Calculated properties

silicon-I, N–Se complex (N_Si–Se_Si), 0 charge state, S = 1/2, near-C3v symmetry by DD-PBE0 on HSE06 geometries (remark: the cell is far too small for this state; sensitive to the k-mesh) -> net spin on all the N atoms 0.02 electrons, net spin on all the Se atoms 0.03 electrons, net spin on all the Si atoms 0.95 electrons
zircon-type ZrSiO₄, N–P complex (N_O–P_Si), q = -1, S = 1/2, approximately C1 symmetry by HSE06 (remark: this charge is never the stable one) -> net spin on all the N atoms 0.00 electrons, net spin on all the O atoms 0.21 electrons, net spin on all the P atoms 0.01 electrons, net spin on all the Si atoms 0.02 electrons, net spin on all the Zr atoms 0.76 electrons
alpha-quartz SiO2 (P3221), N on O's site next to Zr on Si's site, charge +2, spin 1/2, about C1 symmetry by PBEsol on HSE06 geometries -> net spin on all the N atoms 0.55 electrons, net spin on all the O atoms 0.42 electrons, net spin on all the Si atoms 0.02 electrons, net spin on all the Zr atoms 0.01 electrons
β-silicon nitride, substitutional Pd on the Si site (Pd_Si), q = -2, S = 1, approx. Cs point group by HSE06 -> net spin on all the N atoms 0.66 electrons, net spin on all the Pd atoms 1.26 electrons, net spin on all the Si atoms 0.08 electrons